DFT results

Q: What does r2SCANh give for CaYbHf2O6 (space group Pmn21)?
A: The computed minimum direct energy gap is 1.60 eV, the computed E_gap with SO coupling is 1.11 eV, the density ρ is 8.72 g/cm³ and the formation energy with respect to competing phases is 0 meV per atom.

Q: What does r2SCAN+rVV10 give for AgPbAuTeSe (space group Cmc21)?
A: The magnetic moment per atom is 0.00 μ_B/atom.

Task: estimate the PBEsol, harmonic result for Nb2AlC MAX phase (element: Nb).
Answer: lowest zone-centre optic phonon wavenumber calculated with PBEsol (negative when imaginary) 84 1/cm, highest zone-centre vibrational frequency in PBEsol neglecting LO–TO splitting 654 1/cm, minimum phonon wavenumber over wave vectors that double the unit cell (DFT-PBEsol, negative when imaginary) 55 1/cm, largest imaginary phonon frequency from PBEsol (shown as negative, 0 if none) 0 1/cm, ω_max (PBEsol phonons) 657 1/cm and mean vibrational frequency calculated with the PBEsol functional 324 1/cm

Task: estimate the r2SCAN+U+rVV10 result for Ag7V2O2Cl9 (space group Immm).
Answer: atomic volume 19.4 Å^3/atom

Task: estimate the DFT (r2SCAN) result for PbYCuS3 (space group Pnma).
Answer: magnetic moment per atom 0.00 μ_B/atom

Q: What does hybrid DFT (HSE06) give for TiNb2Br6 (space group P-1)?
A: The computed bandgap is 1.26 eV.

Task: estimate the hybrid DFT (HSE06) result for Lu2O2(SeO3) (space group Cc).
Answer: computed minimum direct energy gap 4.71 eV

Task: estimate the HSE06+D3 result for RuTcI4Cl2 (space group C2/m).
Answer: computed bandgap 1.30 eV